Simulation summary

Zn2MgLa2 (space group P4/mbm, no. 127) was studied in DFT (r2SCAN), where its formation energy equals -0.3 eV atom⁻¹.